## Mg/Nb co-substituted wurtzite GaN with cation-site fractions of 16.7% Mg and 8.33% Nb, zero stress, single Ga36Mg8Nb4N48 SQS, monodomain state
hybrid DFT (HSE06) results
remark: not checked against measurements
stiffness tensor element c11: 310 GPa
stiffness tensor element c12: 125 GPa
stiffness tensor element c13: 100 GPa
stiffness tensor element c33: 309 GPa
stiffness tensor element c44: 85 GPa

## otherwise unpassivated Si(001)-(2×1), reaction Si2H5* → SiH2* + SiH3* (decomposition of an adsorbed fragment; the group's SiH3 moves to a surface Si atom that is three or more bonds from its site, and its Si atom bonds to a surface Si atom that is two bonds from its site) at the two atoms of one dimer (Si-Si2H5 and Si-H), A = 2.36 nm² per surface cell
RPBE//r2SCAN+rVV10 results
remark: not checked against measurements
reaction energy into the product at the optimal site identified: -0.81 eV

## surface reaction CH3CH_ads → CH3C_ads + H_ads on IrAl(110), Al/Ir termination
optB88-vdW//rev-vdW-DF2 results
remark: the same calculation in rev-vdW-DF2 missed its lab check
E_TS − E_IS, with the adsorbed reactant as initial state: 0.57 eV

## gaseous Lu(OH)3, name: trihydroxolutetium
ωB97M-V without VV10//ωB97X-D3(BJ) results
remark: not checked against measurements
mean static electronic polarizability ⟨α⟩: 7.02 Å³

## solid Ga2(C12H18N2O2)(Me)4 (C12H18N2O2 has SMILES CC([O-])=CC(C)=NCCN=C(C)C=C(C)[O-]), molecular crystal (hypothetical), prototype: Al analogue, space group: P-1, f.u. per primitive cell: 1
rev-vdW-DF2 results
shortest non-bonded Ga...C distance between molecules: 4.06 angstrom

## F in place of O at the 180° domain wall on (010) in polar orthorhombic (Pca21) HfO2, with the tetragonal pattern kept and the polar layers in register, charge +1, defect at (0.25, 0.25, 0.25) of the non-polar parent's cell, 4-fold O site, one defect per 53 Å² of wall, wall moving with oxygen staying in its cation tetrahedron
r2SCAN on r2SCAN+rVV10 geometries results
remark: not checked against measurements; uncorrected for its images' field, which can attract the wall
migration barrier for the domain-wall step through the defect, easier direction: 0.029 eV
activation energy of the single wall step that crosses the defect, taken in the harder direction: 0.434 eV
ΔE_barrier for the DW to pass the defect, overall, easier direction: 0.789 eV
largest overall uphill energy for the domain wall to get past the defect, harder of the two directions: 0.790 eV

## AlF3 adsorbed on Ru(0001)
optB88-vdW//rev-vdW-DF2 results
remark: the same calculation in rev-vdW-DF2 missed its lab check
E_ads (negative if bound): -1.59 eV
energy of formation from Al(s), HF(g) and H2(g): -5.65 eV

## gas-phase ion-pair formation e⁻ + GeHEt3 → GeEt3⁺ + H⁻ + e⁻
B2GP-PLYP-D3(BJ)//ωB97X-D3(BJ) results
remark: not checked against measurements
0 K thermochemical threshold energy: 9.07 eV

## HCl adsorbed on θ-TaN(0001), with a full layer of NH in the places of the next N, coverage 1.12 per nm², intact
r2SCAN+rVV10 results
remark: an idealized termination; at best metastable, as a reacted form is lower in r2SCAN+rVV10
surface deformation energy: 0.06 eV
ΔE_def of the adsorbate: 0.02 eV
interaction energy of the deformed adsorbate and surface: -0.48 eV
adsorption energy contribution from nonlocal vdW correlation: -0.14 eV
adsorption-induced change in zero-point energy: 0.04 eV
harmonic wavenumber of the highest-frequency adsorbate mode: 2463 cm^-1

## non-crystalline InGaZnO4 formed by cooling at 270 kelvin per picosecond, O atom (bonded to 1 In and 3 Zn; 3.28 Å from the defect) at an O vacancy (charge +2; the missing O was bonded to 1 In, 1 Ga and 2 Zn; nearest metals In at 2.2 Å, Ga at 2.4 Å, Zn at 2.4 Å, Zn at 2.5 Å and In at 3.6 Å)
DFT (r2SCAN) results
remark: such values missed their lab check; a learned potential made the glass; the sign means little, as η is near 1
NQCC C_Q for ¹⁷O: 2.79 MHz
quadrupole asymmetry parameter η: 0.92

## HfO2, O primary knock-on atom (PKA), monoclinic baddeleyite structure, axes a < b < c, β = 99°, bonded to 4 Hf, 192-atom cell at 0 K, kicked along [-1 0.34 0.28], 20° from pointing at a bonded neighbour, on a line that passes 0.7 Å from the Hf atom 2.0 Å ahead, one trajectory after a recoil of 29.7 eV
HSE06 on r2SCAN geometries results
remark: not checked against measurements; the pseudopotentials are a few % off in the closest collision
excess potential energy ΔE_pot over the pristine lattice at the trajectory's highest-energy snapshot: 21.54 eV

## Cs + Ir system (two neutral atoms in free space), b = 0 trajectory on the lowest electronic state found, as a function of relative translational energy
scalar-relativistic PBE0 results
remark: not checked against measurements; lacks spin-orbit coupling, which matters here
closest-approach distance at 1 eV: 1.980 angstrom
closest-approach distance at 3 eV: 1.886 angstrom
closest-approach distance at 10 eV: 1.719 angstrom
closest-approach distance at 30 eV: 1.518 angstrom
closest-approach distance at 100 eV: 1.263 angstrom